Calculations on the neutral point defect H(i) in rhombohedral Y2SnC in R-3m, #166 (vs. pure elements, 28 atoms/cell) with HSE06 (remark: doubtful: it includes the strain energy of another functional's geometry) yield a formation energy of -0.24 eV.
Calculations on a two-dimensional crystal of trigonal HgGaTeI in P3m1, #156 (N = 3 layers) with PET-OMat-S+D3(BJ) (machine-learned potential) yield a cleavage energy of 0.28 J/m2.
Calculations on the (10-10) surface of CaPtGe in P-62m (18.2 Å film) with HSE06 yield a work function of 2.83 eV.
With PBEsol, we obtain for S substituting for Te in Sr4BiTe3 in Pm-3m (1 in 12) a substitution energy of -0.52 eV.